DFT results

* LaCeNi2Bi2 in P-4m2: PET-OMat-S (machine-learned potential) energy of mixing ΔE<sub>mix</sub> (reference states: LaNiBi and CeNiBi, both in space group F-43m) -7.206 meV per atom